PBE run on ordered Mg0.5Zn0.5O [Cm], Cm order with 44% unlike pairs finished: configurational energy relative to the ordered Cm structure containing 56% unlike pairs = 1.937 meV atom⁻¹